DFT results

PBEsol run on D019 Ir3Mo finished: density of states N(E) averaged over approximately EF ± 0.4 eV = 0.628 states/eV per atom